First-principles data

titanium rhodium telluride Ti6RhTe2 (space group P-62m) / WC (remark: doubtful: it includes the strain energy of another functional's geometry) / formation energy per atom -0.53 eV atom⁻¹